compound, symmetry, system, functional, remark, result, expt.
In₄Ga₃PAs₆, P1, "neutral native As interstitial, 28-atom cell", r²SCAN, doubtful, M_tot per cell 0.333 Bohr magnetons; highest spin moment of any atom 0.080 Bohr magnetons, -
Ru4AlGe5, Amm2, -, SCAN, -, density of states within about 0.4 eV of the Fermi energy 0.436 states/eV per atom; spin polarization around the Fermi energy 34.80 %; highest spin moment of any atom 0.577 Bohr magnetons, -
Pt5SSe8Te, P3m1, -, r2SCAN+D3(BJ), -, density of states within about 0.4 eV of the Fermi energy 0.249 states/eV per atom, -
Au₃Cu₅Sn₈, P3m1, "neutral Au vacancy defect (site 1 of 3), 48-atom cell", r²SCAN, -, mean radial displacement of the defect's first coordination shell (positive outward) -0.123 angstrom; maximum atomic displacement in the host lattice 0.150 angstrom, -
TaV₃Te₈, P6̄m2, "As-on-Te substitution (site 4 of 4), 1 in 24", r2SCAN+D3(BJ), -, substitution energy E_sub 0.55 eV, -
Ru₃ZnSi₂(101) slab, P4/mmm, 11.1 Å film, vdW-DF-C09, -, work function Φ 4.32 eV, -
TiNiSnS₃, P2₁/m, -, PET-OMat-S (machine-learned potential), doubtful: it includes the strain energy of another functional's geometry, E_form -0.80 eV/atom, -
Zr2VSi2, P4/mbm, "(100) surface, 9.9 Å film", SOGGA, -, work function Φ 3.71 eV, -
MgCrPd₆, P4/mmm, "neutral H interstitial, 32-atom cell, from the pure elements", optPBE-vdW, doubtful: it includes the strain energy of another functional's geometry, formation enthalpy 0.10 eV, -
CaIr₂Sn₂, Cmme, "Sr-on-Ca substitution, 1 in 6", HSE06, doubtful: it includes the strain energy of another functional's geometry, substitution energy E_sub -0.03 eV, -
Ti₃S₄Se₂, P3m1, "P-on-Se substitution (site 2 of 2), 1 in 8", r2SCAN+D3(BJ), -, substitution energy E_sub 1.84 eV, -
Rb₂Pt₃Se₄, Fmmm, "Ba-on-Rb substitution, 1 in 8", AM05, doubtful: it includes the strain energy of another functional's geometry, substitution energy E_sub -0.51 eV, -
Pt₇SnSb₂, I4/mmm, -, PBEsol, -, density of states within about 0.2 eV of the Fermi energy 0.242 states/eV per atom; shear modulus (VRH average) 63.41 GPa; modulus of elasticity (Hill average) 171.5 GPa; c11 252.7 GPa; c12 173.1 GPa; c13 159.6 GPa, -
ordered Ga₀.₅Al₀.₅BAs₂, Amm2, "Si-on-Al substitution, 1 in 4", r²SCAN, -, theoretical largest energy gap near the Fermi level 0.861 eV; theoretical HOMO-LUMO gap 0.000 eV, -
Ga15Al9Se12P2S10, Cm, far pair, LDA, doubtful: it includes the strain energy of another functional's geometry, pair interaction energy (negative = attractive) -0.254 eV, -
Au3Al3SeS5, Cm, -, r²SCAN, -, shear modulus (VRH average) 30.86 GPa; modulus of elasticity (Hill average) 82.51 GPa; ΔE_mix vs. R3̄m AuAlS₂ and R3̄m AuAlSe₂ 7.924 meV/atom; Poisson's ratio ν_H in the Hill approximation 0.337; longitudinal sound speed in the polycrystalline material 4.453 km/s; polycrystalline transverse sound velocity 2.210 km/s, -
VOBr2, Immm, "sheet, 2 layers", HISS, doubtful: this k-mesh is coarse for a metal, ionization potential (IP) 7.70 eV, -
Sn2Te3, R-3m, "neutral B interstitial, 35-atom cell", LDA, -, density of states within about 0.4 eV of the Fermi energy 0.478 states/eV per atom, -
A15 Cr₃Ge, -, "As-on-Ge substitution, 1 in 8", PBEsol, -, density of states within about 0.4 eV of the Fermi energy 0.764 states/eV per atom, -
HfTi₅N₅, P1̄, "O-on-N substitution (site 1 of 3), 1 in 15", HSE06, -, substitution energy E_sub -1.38 eV, -
PbZrO3, Imma, "Au substituting for Pb, 1 in 8", r²SCAN, "doubtful: the moment doesn't fit the electron count, so bands are partly filled on this k-mesh", theoretical largest energy gap near the Fermi level 2.559 eV; theoretical HOMO-LUMO gap 0.000 eV, -
TlSe-type KInS₂, -, -, LDA, -, m_h* (harmonic average over directions) 0.983 m_e, -
Ca₂PtAuN, P4/mmm, "S-on-N substitution, 1 in 8", HSE06, -, substitution energy E_sub -0.95 eV, -
ordered BaAg₂SnSe₀.₅S₂.₅Te, P1, -, PBEsol, -, electron effective mass 0.27 m_e, -
Mg₄Ag₃, I4/mmm, -, r²SCAN, -, average volume per atom 18.6 Å³/atom, -
TiIr₂, C2/m, "Pt-on-Ir substitution (next to 7 Ir and 5 Ti), 1 in 24", PET-OMat-S (machine-learned potential), -, substitution energy E_sub -0.24 eV, -
wolframite-type FeVO4, P2/c, "neutral Fe vacancy, 24-atom cell", HSE06, not the ground state, theoretical largest energy gap near the Fermi level 1.957 eV; theoretical HOMO-LUMO gap 1.957 eV; M_tot per cell 12 Bohr magnetons; highest spin moment of any atom 4.107 Bohr magnetons, "undoped FeVO4 (phase I, P-1): band gap = 2.1 eV"
Rb₂GeClBr₃(100) slab, Immm, 12.9 Å film, HSE06, -, theoretical E_g (direct) 2.141 eV, -
B3 AlP, -, "Mo-on-Al substitution, 1 in 27", r²SCAN, -, cell parameter a 5.483 angstrom; average distance from the impurity site to the 4 nearest atoms 2.407 angstrom; atomic volume change ΔΩ/Ω_0 0.203 %, -
cubic CsK₂Sb(110) slab, -, 6.0 Å film, SCAN+rVV10, doubtful: it includes the strain energy of another functional's geometry, surface energy 0.28 J m-2, -
Si₃CSn₂(010) slab, Cm, 3.8 Å film, r²SCAN, -, ionization potential (IP) 4.95 eV, -
HfTi₄Mo₃Si₈, Pmm2, "Ga-on-Si substitution (site 2 of 4), 1 in 16", PBEsol, -, density of states within about 0.4 eV of the Fermi energy 0.579 states/eV per atom, -